When Cu2FeBr4 (I-42m) is calculated with HSE03, the largest spin moment on one atom is 3.622 μB.